HSE06 predicts that a vanadium-for-silicon substitution in pyrite-type N₂Si (1 in 16) (remark: doubtful) has a theoretical maximum gap around the Fermi energy of 2.285 eV.
HSE06 predicts that Cs₂PbTe₂ [C2/c] has a theoretical maximum gap around the Fermi energy of 2.100 eV and a theoretical occupied-unoccupied gap of 2.100 eV.